Computed values

Sc2S2Te (Immm, no. 71)
functional: optB88-vdW
m_e*: 0.74 mₑ

Sc2O2Se (P-3m1, no. 164)
functional: DFT (PBEsol)
m_e*: 0.74 mₑ

NaK3TiS4 (P-43m, no. 215)
functional: DFT (PBEsol)
m_e*: 1.55 mₑ

Zn6TiO8 (Fm-3m)
functional: MS0
m_e*: 0.24 mₑ

Cs3SO4F (P-43m)
functional: DFT (PBEsol)
m_e*: 0.45 mₑ

cesium lithium sulfate (CsLiSO4) (F-43m, no. 216)
functional: AM05
m_e*: 0.59 mₑ

Zr2S3Se (C2/m, no. 12)
functional: vdW-DF-C09
remark: doubtful
m_e*: 0.46 mₑ

B2NP (Pmn21)
functional: DFT-LDA
remark: doubtful
m_e*: 0.67 mₑ